Within DD-PBE0 on HSE06 geometries, the P_Si–H_i pair in sinoite (disilicon dinitride oxide) (charge +1, spin 1/2, about C1 symmetry, nucleus: N with 3 Si at 1.71 to 1.74 Å, 2.54 Å from the atom with the most spin) (remark: this charge is never the stable one) is found to have an isotropic hyperfine parameter A_iso of ¹⁴N of 6.40 MHz, a ¹⁴N anisotropic hyperfine constant b (A∥ = a + 2b) of 1.96 MHz, a ¹⁴N nuclear quadrupole coupling constant of -2.29 MHz and a spin-up minus spin-down electron count in the atom's Voronoi cell of 0.031 electrons.

N_O in alpha-quartz silica (P3221) (charge +1, spin 1, about C1 symmetry, nucleus: N with 2 Si at 1.80 to 1.81 Å, part of the defect and with the most spin) was studied in PBEsol on HSE06 geometries (remark: HSE06, which gave the structure, may spread the hole too far), where its isotropic hyperfine parameter A_iso of ¹⁴N equals 19.8 MHz, its ¹⁴N anisotropic hyperfine constant b (A∥ = a + 2b) equals -19.2 MHz, its ¹⁴N nuclear quadrupole coupling constant equals -3.64 MHz and its spin-up minus spin-down electron count in the atom's Voronoi cell equals 1.576 electrons.

Pt_Si in β-silicon nitride (charge -3, spin 1/2, about C1 symmetry, nucleus: N with 2 Si at 1.66 to 1.67 Å and 1 Pt at 2.16 Å, 2.16 Å from the atom with the most spin) was studied in r2SCAN on HSE06 geometries (remark: in a test radical the isotropic part was over 25% off the all-electron value), where its isotropic hyperfine parameter A_iso of ¹⁴N equals 66.8 MHz and its ¹⁴N anisotropic hyperfine constant b (A∥ = a + 2b) equals 9.23 MHz.

Within r2SCAN on HSE06 geometries, a vacancy of Ga next to interstitial H in wurtzite GaN (P63mc) (charge +1, spin 3/2, about Cs symmetry, nucleus: N with 4 Ga at 1.94 to 1.96 Å, 2.99 Å from the atom with the most spin, mean of 4 alike) (remark: a state with opposed spins is lower; the ground state is unsure; in a test radical the isotropic part was over 25% off the all-electron value) is found to have an isotropic hyperfine parameter A_iso of ¹⁴N of 1.80 MHz and a ¹⁴N anisotropic hyperfine constant b (A∥ = a + 2b) of 0.97 MHz.

Within hybrid DFT (HSE06), the V_N–H_i pair in wurtzite aluminum nitride (charge +1, spin 1/2, about C1 symmetry, nucleus: N with 4 Al at 1.86 to 1.89 Å, 1.86 Å from the atom with the most spin, mean of 2 alike) (remark: this charge is never the stable one) is found to have an isotropic hyperfine parameter A_iso of ¹⁴N of 16.9 MHz, a ¹⁴N anisotropic hyperfine constant b (A∥ = a + 2b) of 2.32 MHz, a spin-up minus spin-down electron count in the atom's Voronoi cell of 0.050 electrons, a spin-up minus spin-down s occupation in the atom's PAW sphere of 0.006 electrons and a N_p↑ − N_p↓ in the atom's PAW sphere of 0.029 electrons.

The N_O–N_O pair in corundum (alumina) (charge +2, spin 1, about C1 symmetry, nucleus: N with 1 N at 1.28 Å and 3 Al at 1.94 to 2.25 Å, part of the defect and with the most spin) was studied in PBEsol on HSE06 geometries, where its isotropic hyperfine parameter A_iso of ¹⁴N equals 5.34 MHz, its ¹⁴N anisotropic hyperfine constant b (A∥ = a + 2b) equals -10.2 MHz, its ¹⁴N nuclear quadrupole coupling constant equals -1.27 MHz and its spin-up minus spin-down electron count in the atom's Voronoi cell equals 0.754 electrons.

Within DD-PBE0 on HSE06 geometries, a vacancy of B in BN (F-43m) (charge 0, spin 3/2, about Td symmetry, nucleus: N with 3 B at 1.52 Å, with the most spin, mean of 4 alike) is found to have an isotropic hyperfine parameter A_iso of ¹⁴N of 17.2 MHz, a ¹⁴N anisotropic hyperfine constant b (A∥ = a + 2b) of 10.7 MHz, a ¹⁴N nuclear quadrupole coupling constant of 2.17 MHz and a spin-up minus spin-down electron count in the atom's Voronoi cell of 0.604 electrons.